* individual molybdenum atom adsorbed on the (111) surface of rhodium under an equibiaxial compressive strain of 3%: DFT-PBEsol shortest distance to an Rh atom at the transition state of the lowest-barrier hop 2.24 Å, adatom z coordinate at the saddle point of the easiest hop, with the clean surface's topmost atom at z = 0 1.77 Å, QTAIM (Bader) charge at the saddle point of the lowest-barrier hop 0.69 e, absolute value of the Hirshfeld-projected spin moment on the adatom, easiest-hop TS 0.00 Bohr magnetons